Simulation summary

Within HSE06, with a core hole and no reference, trigonal barium zinc oxide (BaZnO2) (P3_121, trigonal) is found to have a mean O 1s core-level binding energy from HSE06 core-hole calculations of 526.44 eV.